Computed values

DFT (r2SCAN) predicts that YMgPt (21-30) [#189] has a surface energy of 1.2 J/m².

r2SCAN+rVV10 predicts that cubic TiW(110) [bcc (110)]/cubic KBr(100), coincidence cell 2 has a shortest distance across of 2.72 Å and an interface dipole of 2.72 eV.